{"compound": "the reaction Mo(NH3)(CO)5* → Mo(NH3)(CO)4* + CO* on Mo/N-terminated β-Mo2N(001)", "method": "harmonic transition-state theory on optB88-vdW//rev-vdW-DF2", "remark": "the same calculation in rev-vdW-DF2 missed its lab check on barriers; an earlier saddle may be higher; the saddle is mainly another motion than the bond's breaking", "200 °C forward rate constant, log10(k/s⁻¹)": 7.5, "300 °C forward rate constant, log10(k/s⁻¹)": 8.5, "400 °C forward rate constant, log10(k/s⁻¹)": 9.1, "common logarithm of the rate constant of the back reaction in s⁻¹ per site, at 300 °C and unit coverages": -0.5}
{"compound": "the reaction Mo(OH)Cl4* → MoCl4* + OH* on Mo(110)", "method": "harmonic transition-state theory on optB88-vdW//rev-vdW-DF2", "remark": "the same calculation in rev-vdW-DF2 missed its lab check on barriers", "200 °C forward rate constant, log10(k/s⁻¹)": 10.3, "300 °C forward rate constant, log10(k/s⁻¹)": 10.8, "400 °C forward rate constant, log10(k/s⁻¹)": 11.2, "common logarithm of the rate constant of the back reaction in s⁻¹ per site, at 300 °C and unit coverages": 1.3}
{"compound": "elementary step SiBrN(CH₃)₂* + * → N(CH₃)₂* + SiBr* on Si-terminated NbSi₂(101̄2)", "method": "harmonic transition-state theory on optB88-vdW//rev-vdW-DF2", "remark": "the same calculation in rev-vdW-DF2 missed its lab check on barriers", "200 °C forward rate constant, log10(k/s⁻¹)": 9.3, "300 °C forward rate constant, log10(k/s⁻¹)": 10.0, "400 °C forward rate constant, log10(k/s⁻¹)": 10.5, "common logarithm of the rate constant of the back reaction in s⁻¹ per site, at 300 °C and unit coverages": 7.0}
{"compound": "the reaction (EtCp)* → cyclo[C(CHCH3)CHCHCHCH]* + H* on Ru(10-11)", "method": "harmonic transition-state theory on rev-vdW-DF2", "remark": "this method missed its lab check on barriers", "200 °C forward rate constant, log10(k/s⁻¹)": 13.0, "300 °C forward rate constant, log10(k/s⁻¹)": 13.1, "400 °C forward rate constant, log10(k/s⁻¹)": 13.1, "common logarithm of the rate constant of the back reaction in s⁻¹ per site, at 300 °C and unit coverages": 6.8}
{"compound": "bond-breaking step that turns adsorbed HN(CH₃)₂ into adsorbed N(CH₃)₂ plus hydrogen adatom on Co/Si-terminated CoSi(100)", "method": "harmonic transition-state theory on optB88-vdW//rev-vdW-DF2", "remark": "the same calculation in rev-vdW-DF2 missed its lab check on barriers", "200 °C forward rate constant, log10(k/s⁻¹)": 2.1, "300 °C forward rate constant, log10(k/s⁻¹)": 4.0, "400 °C forward rate constant, log10(k/s⁻¹)": 5.3, "common logarithm of the rate constant of the back reaction in s⁻¹ per site, at 300 °C and unit coverages": 4.3, "log10 of the reaction probability per gas-surface collision at 300 °C": -0.8}
{"compound": "formation of SiH₂N(C(CH₃)(NCH(CH₃)₂))(CH(CH₃)₂)* and H* from SiH₃N(C(CH₃)(NCH(CH₃)₂))(CH(CH₃)₂)* on the NiSi(111) surface terminated by Ni and Si atoms", "method": "harmonic transition-state theory on RPBE//rev-vdW-DF2", "remark": "the reactant is unbound in this method, so this means little", "200 °C forward rate constant, log10(k/s⁻¹)": 9.3, "300 °C forward rate constant, log10(k/s⁻¹)": 9.9, "400 °C forward rate constant, log10(k/s⁻¹)": 10.3}
{"compound": "surface reaction H₂O* + I* → HI* + OH* on the Si-terminated NiSi₂(111) surface", "method": "harmonic transition-state theory on RPBE//rev-vdW-DF2", "remark": "a lower minimum lies just before the saddle; no saddle was found on the path", "log10 k_fwd (s⁻¹ per site, unit coverages) at 200 °C": 12.1, "log10 k_fwd (s⁻¹ per site, unit coverages) at 300 °C": 12.2, "log10 k_fwd (s⁻¹ per site, unit coverages) at 400 °C": 12.4}
{"compound": "H abstraction from H₂O₂* by Me-amd* yielding OOH* and HMe-amd* on the (111) surface of iridium", "system": "HMe-amd: N,N'-dimethylacetamidine, Me-amd: N,N'-dimethylacetamidinate", "method": "harmonic transition-state theory on r2SCAN+rVV10//rev-vdW-DF2", "remark": "the same calculation in rev-vdW-DF2 missed its lab check on barriers", "log10 k_fwd (s⁻¹ per site, unit coverages) at 200 °C": 10.3, "log10 k_fwd (s⁻¹ per site, unit coverages) at 300 °C": 10.5, "log10 k_fwd (s⁻¹ per site, unit coverages) at 400 °C": 10.7}
{"compound": "elementary step Ru(PF₃)₂* + * → Ru(PF₃)* + PF₃* on Al-terminated RuAl(100)", "method": "harmonic transition-state theory on rev-vdW-DF2", "remark": "this method missed its lab check on barriers", "200 °C forward rate constant, log10(k/s⁻¹)": -6.6, "300 °C forward rate constant, log10(k/s⁻¹)": -3.0, "400 °C forward rate constant, log10(k/s⁻¹)": -0.4}
{"compound": "adsorbed Al(C₂H₅)₃Cl + adsorbed Cu → adsorbed Al(C₂H₅)₂Cl + adsorbed Cu(C₂H₅) on Al-terminated θ-CuAl₂(001)", "method": "harmonic transition-state theory on r2SCAN+rVV10//rev-vdW-DF2", "remark": "the same calculation in rev-vdW-DF2 missed its lab check on barriers; the surface itself rearranges; the path may rise further; only an estimate, as no saddle converged", "log10 k_fwd (s⁻¹ per site, unit coverages) at 200 °C": 7.4, "log10 k_fwd (s⁻¹ per site, unit coverages) at 300 °C": 8.3, "log10 k_fwd (s⁻¹ per site, unit coverages) at 400 °C": 8.9}
{"compound": "the reaction Ti(CH2)* → Ti* + CH2* on Al-terminated Al3Ti(110)", "method": "harmonic transition-state theory on optB88-vdW//rev-vdW-DF2", "remark": "the same calculation in rev-vdW-DF2 missed its lab check on barriers; the program warned about an electronic state", "200 °C forward rate constant, log10(k/s⁻¹)": 5.7, "300 °C forward rate constant, log10(k/s⁻¹)": 7.0, "400 °C forward rate constant, log10(k/s⁻¹)": 7.9, "common logarithm of the rate constant of the back reaction in s⁻¹ per site, at 300 °C and unit coverages": 11.5}
{"compound": "the reaction TiBr4* + SiCl3* → TiBr3* + SiBrCl3* on Si-terminated C54-TiSi2(111)", "method": "harmonic transition-state theory on optB88-vdW//rev-vdW-DF2", "remark": "the same calculation in rev-vdW-DF2 missed its lab check on barriers; close to its periodic image, so may depend on the cell's size; further bonds break past the saddle", "log10 k_fwd (s⁻¹ per site, unit coverages) at 200 °C": -3.9, "log10 k_fwd (s⁻¹ per site, unit coverages) at 300 °C": -1.1, "log10 k_fwd (s⁻¹ per site, unit coverages) at 400 °C": 0.9, "common logarithm of the rate constant of the back reaction in s⁻¹ per site, at 300 °C and unit coverages": 4.6}